DFT results

HSEsol run on Au4CuGa2 [Pbam], (110) surface, 10.9 Å film finished: density of states N(E) averaged over approximately E_F ± 0.2 eV = 0.258 states/eV per atom
HSE run on tetragonal Pt2Ni intermetallic [I4/mmm], (100)-oriented surface, slab thickness = 4.1 Å finished: density of states N(E) averaged over approximately E_F ± 0.2 eV = 0.281 states/eV per atom, DOS spin polarization near E_F = -8.78 %, largest atomic spin magnetic moment = 1.466 Bohr magnetons
GGA-PBEsol run on ZrRuIn intermetallic, thin (010)-oriented layer, ~12 Å thick ({001} of the parent tetragonal lattice), outermost In replaced by Cd finished: density of states N(E) averaged over approximately E_F ± 0.2 eV = 0.757 states/eV per atom
r²SCAN run on SrMg2Y [P4/mmm], (110) surface, 8.4 Å film finished: density of states N(E) averaged over approximately E_F ± 0.2 eV = 1.353 states/eV per atom
GGA-PBEsol run on tetragonal MgMnAu2 intermetallic [P4/mmm], (110)-oriented surface, slab thickness = 6.8 Å finished: density of states N(E) averaged over approximately E_F ± 0.2 eV = 0.451 states/eV per atom, largest atomic spin magnetic moment = 4.134 Bohr magnetons
HSE run on Pt2AgZn2 [P4/mbm], (101) surface, 10.5 Å film finished: density of states N(E) averaged over approximately E_F ± 0.2 eV = 0.248 states/eV per atom
PBEsol+D3 run on orthorhombic gold tin antimonide (AuSnSb2) [Cmmm] finished: density of states N(E) averaged over approximately E_F ± 0.2 eV = 0.464 states/eV per atom, average v_F = 9.176 10⁵ m/s
HSE run on orthorhombic Ti3V intermetallic [Cmcm], (001)-oriented surface, slab thickness = 8.5 Å finished: density of states N(E) averaged over approximately E_F ± 0.2 eV = 1.072 states/eV per atom
r²SCAN run on orthorhombic PdGa3 intermetallic [Cmcm], (100)-oriented surface, slab thickness = 8.5 Å finished: density of states N(E) averaged over approximately E_F ± 0.2 eV = 0.260 states/eV per atom
r²SCAN run on orthorhombic Au2Zn2Al intermetallic [Cmc2_1], (100)-oriented surface, slab thickness = 8.7 Å (remark: doubtful) finished: density of states N(E) averaged over approximately E_F ± 0.2 eV = 0.332 states/eV per atom
r²SCAN run on orthorhombic ScPdAg intermetallic [Cmcm], (001)-oriented surface, slab thickness = 10.7 Å finished: density of states N(E) averaged over approximately E_F ± 0.2 eV = 0.577 states/eV per atom
HSE run on trigonal scandium nickel silicide (Sc2Ni6Si) [P-3m1] finished: density of states N(E) averaged over approximately E_F ± 0.2 eV = 0.338 states/eV per atom
sX-LDA run on orthorhombic IrAl3 intermetallic [Pnma], (110)-oriented surface, slab thickness = 7.8 Å finished: density of states N(E) averaged over approximately E_F ± 0.2 eV = 0.294 states/eV per atom
LDA run on Sc3Zn4Si2 [P-62m], (10-10) surface, 16.7 Å film finished: density of states N(E) averaged over approximately E_F ± 0.2 eV = 0.396 states/eV per atom
HSE12 run on tetragonal Nb8Sn intermetallic [I4/mmm], (110)-oriented surface, slab thickness = 13.9 Å finished: density of states N(E) averaged over approximately E_F ± 0.2 eV = 0.854 states/eV per atom
GGA-PBEsol run on MgTi2Mo, (110) film, about 9 Å thick (on the ordered crystal's own axes), with Ag for the outermost Mg finished: density of states N(E) averaged over approximately E_F ± 0.2 eV = 1.120 states/eV per atom